## Fe8Co4SiGe3 [P-43m]
SevenNet-l3i5 (machine-learned potential) results
polycrystalline longitudinal elastic wave velocity vl: 5.143 km/s
transverse wave speed cT in a polycrystalline solid: 2.094 km/s
Debye characteristic temperature from elastic data: 312.4 K